crystal  symmetry  theory  remark  excess enthalpy over a mechanical mixture of I4mm Pb4SnSe3Te2 and I4mm Pb4SnS3Te2 [meV/atom]
SnPb4Se2STe2  Amm2  DFT (PBEsol)  doubtful: the cell and its end members may not have kept one structure  3.874
Sn2Pb8Se3S3Te4  Amm2  DFT (PBEsol)  doubtful: the cell and its end members may not have kept one structure  4.297